First-principles data

When Ni$_{2}$Pd$_{3}$AuZn$_{6}$ (space group I4mm, #107) is calculated with DFT (PBEsol) (remark: doubtful: the cell and its end members may not have kept one structure), the excess enthalpy over a mechanical mixture of P4/mmm NiAu$_{2}$Zn$_{3}$ and P4/mmm NiPd$_{2}$Zn$_{3}$ is -5.678 meV/atom.